Calculated properties

SrMgPt2Sn (space group I-4m2) was studied in r2SCAN, where its modulus of rigidity (G) equals 27.2 GPa, its Young's modulus of elasticity equals 74.1 GPa, its Poisson's ratio ν equals 0.36, its mass density equals 9.29 g/cm3, its bulk modulus (K) equals 90.0 GPa and its universal anisotropic index equals 0.14.
K3Mg2CdCl9 (space group P-3m1) was studied in r2SCAN+rVV10, where its average QTAIM atomic volume of K equals 22.9 Å3, its average QTAIM atomic volume of Mg equals 5.3 Å3, its average QTAIM atomic volume of Cd equals 14.8 Å3 and its average QTAIM atomic volume of Cl equals 31.5 Å3.
Within r2SCAN, PtSb2 (space group Pnnm) is found to have an elastic constant C44 of 43.0 GPa, an elastic constant C55 of 70.4 GPa and an elastic constant C66 of 80.3 GPa.
Within r2SCAN, Zr2TiNbO (space group P4/mmm) is found to have a spontaneous magnetization of 0.057 T and an electron spin polarisation at ε_F of 13 %.